First-principles data

Task: estimate the transition-state theory on r2SCAN+rVV10 result for the reaction MoF6 → MoF6* (between the inhibitors) at a full inhibitor layer of acetylacetone (enol) (bound by Hacac → C5H7O2* + ½ H2; 2.7 per nm²) on bare W(110) surface (1.48 nm² surface unit cell, gas-phase pressure of 10 Pa) (remark: not checked against measurements; each molecule is taken to wait as the bound ion; from a constrained structure, not a true saddle; the adsorbed precursor is ionized, so this holds only at about one per cell; the inhibitors move aside, over an unknown barrier; the top may be a constrained point on the way into the layer; with estimated vibrations).
Answer: log10 of the forward prefactor in s⁻¹ at 400 °C, with the adsorbed state as the initial state 12.2 and log10 of the rate constant from the adsorbed state in s⁻¹ at 400 °C 5.9

Task: estimate the transition-state theory on r2SCAN+rVV10 result for the reaction [C4H9S]* + RuCp2 → C5H5* + [C4H9S]Ru(C5H5) (RuCp2 = bis(cyclopentadienyl)ruthenium) at a full inhibitor layer of butanethiol (bound by BuSH → C4H9S* + ½ H2; 5.6 per nm²), less one molecule per cell, on clean (100)-oriented TiN surface (1.78 nm² surface unit cell, gas-phase pressure of 10 Pa) (remark: not checked against measurements; from a constrained structure, not a true saddle; the reference layer relaxed to a lower form; with estimated vibrations).
Answer: log10 of the forward prefactor in s⁻¹ at 250 °C, with the adsorbed state as the initial state 12.8 and log10 of the rate constant from the adsorbed state in s⁻¹ at 250 °C -30.5

Q: What does transition-state theory on r2SCAN+rVV10 give for the reaction Mo(cht)(CO)3 → Mo(cht)(CO)2* + CO* (Mo(cht)(CO)3 = tricarbonyl(cycloheptatriene)molybdenum) at a full inhibitor layer of butanal (bound by butanal → C4H7O* + ½ H2; 5.9 per nm²) on bare Mo(110) (1.54 nm² cell, gas at 10 Pa) (remark: not checked against measurements; from a constrained structure, not a true saddle; with estimated vibrations)?
A: The log10 of the forward prefactor in s⁻¹ at 250 °C, with the adsorbed state as the initial state is 9.7 and the log10 of the rate constant from the adsorbed state in s⁻¹ at 250 °C is -34.7.

Task: estimate the transition-state theory on r2SCAN+rVV10 result for the reaction O-H* + HfCp2Cl2 → O-Hf(C5H5)Cl2* + CpH (HfCp2Cl2 = dichlorobis(cyclopentadienyl)hafnium) at a full inhibitor layer of (dimethylamino)trimethylsilane (bound by SiMe3(NMe2) + H* → SiC3H9* + C2H7N; 2.8 per nm²) on amorphous SiO2 with 4.1 OH/nm² (1.45 nm² surface unit cell, gas-phase pressure of 10 Pa) (remark: not checked against measurements; a higher saddle may lie on the way; a spectator ligand has slipped on or left its metal; one patch of a glass that a learned potential made; the slab has a lower form; with estimated vibrations).
Answer: log10 of the forward prefactor in s⁻¹ at 250 °C, with the adsorbed state as the initial state 10.6 and log10 of the rate constant from the adsorbed state in s⁻¹ at 250 °C -26.2

Task: estimate the transition-state theory on r2SCAN+rVV10 result for the reaction [C4H9S]* + SiH3(NiPr2) → NiPr2* + [C4H9S]SiH3 (SiH3(NiPr2) = (diisopropylamino)silane) at a full inhibitor layer of butanethiol (bound by BuSH → C4H9S* + ½ H2; 6.1 per nm²), less one molecule per cell, on bare Cu(111) surface (1.48 nm² surface unit cell, gas-phase pressure of 10 Pa) (remark: not checked against measurements; a surface atom is drawn up, over an unknown barrier; from a constrained structure, not a true saddle; with estimated vibrations).
Answer: log10 of the forward prefactor in s⁻¹ at 250 °C, with the adsorbed state as the initial state 12.4 and log10 of the rate constant from the adsorbed state in s⁻¹ at 250 °C -20.4

Q: What does transition-state theory on r2SCAN+rVV10 give for the reaction [C2F3O2]* + MoCl5 → Cl* + [C2F3O2]MoCl4* at a full inhibitor layer of CF3COOH (bound by CF3COOH + OH* → C2O2F3* + H2O; 3.6 per nm²), less one molecule per cell, on amorphous Al2O3 with 7.2 OH/nm² (1.11 nm² surface unit cell, gas-phase pressure of 10 Pa) (remark: not checked against measurements; from a constrained structure, not a true saddle; one patch of a glass that a learned potential made; the slab has a lower form; the top lies beyond the product, and no barrier on the way was located; with estimated vibrations)?
A: The log10 of the forward prefactor in s⁻¹ at 400 °C, with the adsorbed state as the initial state is 13.2.

Task: estimate the transition-state theory on r2SCAN+rVV10 result for the reaction O-[C4H12NSi]* + HfCl4 → O-HfCl3* + [C4H12NSi]Cl at a full inhibitor layer of bis(dimethylamino)dimethylsilane (bound by SiMe2(NMe2)2 + H* → SiC4H12N* + C2H7N; 2.0 per nm²) on β-Si3N4(0001) surface with OH and NH densities of 6.0 and 6.0 nm⁻², respectively (1.50 nm² surface unit cell, gas-phase pressure of 10 Pa) (remark: not checked against measurements; the slab has a lower form; with estimated vibrations).
Answer: log10 of the forward prefactor in s⁻¹ at 250 °C, with the adsorbed state as the initial state 13.1 and log10 of the rate constant from the adsorbed state in s⁻¹ at 250 °C -10.4

Q: What does transition-state theory on r2SCAN+rVV10 give for the reaction [C2H5O]* + MoCl5 → Cl* + [C2H5O]MoCl4 at a full inhibitor layer of ethanol (bound by EtOH + OH* → C2H5O* + H2O; 5.9 per nm²), less one molecule per cell, on amorphous HfO2 with 6.7 OH/nm² (1.19 nm² surface unit cell, gas-phase pressure of 10 Pa) (remark: not checked against measurements; a structure isn't fully relaxed; from a constrained structure, not a true saddle; its electronic state is in doubt; one patch of a glass that a learned potential made; the top may be a constrained point on the way into the layer; with estimated vibrations)?
A: The log10 of the forward prefactor in s⁻¹ at 400 °C, with the adsorbed state as the initial state is 10.7 and the log10 of the rate constant from the adsorbed state in s⁻¹ at 400 °C is 7.2.